First-principles data

Q: What does SOGGA give for the (001) surface plane of NbWMo2C2 (space group P21) (thickness t = 6.1 Å)?
A: The work function is 3.93 eV.

Q: What does HISS give for the (110) surface plane of MoIr2Al (space group P4/mmm) (thickness t = 8.0 Å)?
A: The theoretical electronic band gap is 0.00 eV.

Task: estimate the DFT-HSE06 result for Pd8Te (space group I4/mmm).
Answer: N(E) within ~0.2 eV of EF 0.639 states/eV per atom

Task: estimate the DFT (LDA) result for a neutral Li vacancy (site 3 of 5) in Li8TeSe3O16 (space group P2) (28-atom cell) (remark: doubtful: the cell, or its vacuum, may be too small for this result).
Answer: largest on-site spin moment 0.303 μB

Q: What does DFT (LDA) give for neutral Al on the Ni site (next to 8 Al, 1 Ni and 5 Rh) in RhNiAl2 (space group P4/mmm) (simulation box of 24 atoms) (remark: doubtful: the average over energy may be far from the value at the Fermi level itself, and can even change the other way)?
A: The N(E) within ~0.4 eV of EF is 0.468 states/eV per atom.

Task: estimate the r2SCAN+D3(BJ)-ATM result for a neutral native Ag interstitial in Ag6TeO8 (space group R-3) (30-atom cell, chemical potentials of the pure elements).
Answer: energy of formation 1.02 eV

Task: estimate the HSE12s result for a Ru atom occupying a Co lattice site in FeCoNiAl (space group F-43m) (1/8 substitution).
Answer: N(E) within ~0.4 eV of EF 0.100 states/eV per atom, spin polarisation of the electronic states near the Fermi level 89.93 % and largest on-site spin moment 3.654 μB

Task: estimate the rVV10 result for a two-dimensional crystal of NbWS3Se (space group Pm) (number of layers: 1).
Answer: theoretical electronic band gap 0.00 eV

Task: estimate the PBEsol+DMFT result for the (11-20) surface plane of Ru2Ir2CuAl3 (space group R-3m) (thickness t = 4.2 Å).
Answer: maximum PM-phase persistent d-shell moment 0.427 μB, largest instantaneous d-shell magnetic moment 1.598 μB and ratio of the quasiparticle effective mass to the band mass 1.280

Q: What does DFT-PBEsol give for neutral P on the Ga site (site 4 of 4) in ordered In0.25Ga0.75P0.875As0.125 (space group Cm) (32-atom cell, chemical potentials of the pure elements) (remark: doubtful)?
A: The energy of formation is 2.36 eV.

Q: What does DFT-PBEsol give for Mg2Pt3Pd8 (space group P-1)?
A: The bulk modulus K is 187 GPa.

Q: What does DFT-r2SCAN give for a neutral Mg monovacancy (next to 2 Ag, 8 Ca and 4 Mg) in Ca3Mg2Ag (space group C2/m) (36-atom cell, chemical potentials of the pure elements)?
A: The energy of formation is 0.68 eV.

Task: estimate the HISS result for the (110) surface of IrPdCuGa (space group F-43m) (8.4 Å film).
Answer: theoretical electronic band gap 0.00 eV

Task: estimate the HISS result for a neutral K monovacancy in K3WS4 (space group I-43m) (simulation box of 32 atoms).
Answer: N(E) within ~0.4 eV of EF 0.437 states/eV per atom

Q: What does HSE12s give for the neutral O interstitial in BaCuGa3 (space group I4mm) (simulation box of 25 atoms)?
A: The N(E) within ~0.4 eV of EF is 0.356 states/eV per atom.

Q: What does DFT-PBEsol give for the (10-10) surface plane of MgPb3S2Se2 (space group R-3m) (thickness t = 5.9 Å)?
A: The E_vac − E_VBM is 4.78 eV.

Task: estimate the PET-OMat-S (machine-learned potential) result for Nb2TaMo3W3 (space group Cm).
Answer: polycrystalline transverse sound velocity 2.571 km/s and θD from the mean sound velocity 336.5 K

Task: estimate the rev-vdW-DF2 result for a neutral S monovacancy (site 4 of 4) in CdHgZnS3 (space group P1) (24-atom cell, chemical potentials of the pure elements).
Answer: energy of formation 2.44 eV

Task: estimate the DFT-PBEsol result for LiScPb2O6 (space group R3).
Answer: theoretical widest gap in the density of states around EF 1.193 eV and theoretical energy gap between occupied and unoccupied states 1.193 eV

Q: What does DFT-r2SCAN give for K4AgAu3C8 (space group Fmmm)?
A: The effective mass of electrons is 0.30 m0.

Task: estimate the DFT-HSE06 result for CaNbRh2 (space group P4/mmm).
Answer: theoretical electronic band gap 0.00 eV

Q: What does r2SCAN+D3(BJ) give for a neutral I monovacancy in HfTeHI (space group R3m) (simulation box of 28 atoms) (remark: doubtful: the moment doesn't fit the electron count, so bands are partly filled on this k-mesh)?
A: The total magnetic moment per cell is 0.852 μB and the largest on-site spin moment is 0.045 μB.

Q: What does DFT-HSE06 give for RaFAt (space group P4/nmm)?
A: The average volume per atom is 33.4 Å³/atom.

Q: What does rev-vdW-DF2 give for ordered Cd0.5Hg0.5O (space group Pmmn) (remark: doubtful: two programs disagree under rev-vdW-DF2)?
A: The HgO–CdO mixing energy (Pnma endmembers as reference) is 60.83 meV atom⁻¹.